## Pt$_{3}$RhCa$_{2}$Si$_{4}$ [P-4m2, #115], neutral Pt vacancy (V$_{Pt}$) (4-fold site), 40-atom simulation cell, with respect to the elemental phases
SCAN+rVV10 results
remark: doubtful: it includes the strain energy of another functional's geometry
formation energy: 3.4 eV

## SrAu₂ZnSn [I-4m2], aluminum-for-zinc substitution, 1 in 5
SevenNet-0 (machine-learned potential) results
substitution energy: 0.0 eV

## RhNaS$_{2}$ [P-3m1, #164]
PBEsol+DMFT results
largest lasting moment of a d shell in the paramagnet: 0.000 μB
largest instantaneous moment of a d shell: 1.158 μB

## SrGeN$_{2}$ [I-42d, #122], (110) face, film 6.0 angstroms in thickness
HSE06 hybrid DFT results
mean distance to the nearest neighbour: 1.997 Å
distance between the film's outermost nuclei: 4.774 Å
shortest distance between two atoms: 1.742 Å

## GaAuTe$_{2}$ [P1, #1], Bi on the Te site (Bi$_{Te}$) (site 1 of 4), substitution level 1/12
HSE06+D3(BJ) results
substitution energy: 0.6 eV

## IrRuLa$_{4}$ [Cmmm, #65], (100) face, film 4.7 angstroms in thickness
HISS+SOC results
calculated band gap: 0.0 eV

## Ag$_{4}$TiSc [P4/mmm, #123]
DFT (PBEsol) results
volume: 17 Å³ per atom

## Ni$_{2}$Pr$_{2}$ON$_{3}$ [Fmmm, #69]
PBEsol+DMFT results
largest lasting moment of a d shell in the paramagnet: 0.077 μB
largest instantaneous moment of a d shell: 1.028 μB
mass enhancement of the quasiparticles: 1.114